Lu₄O₉Sr₃ in #10 was studied in r2SCAN0, where its formation energy from the elements equals -3.40 eV atom⁻¹. Within r2SCAN meta-GGA, NbCu3 in Cmcm is found to have a magnetic moment of 0.00 Bohr magnetons per atom.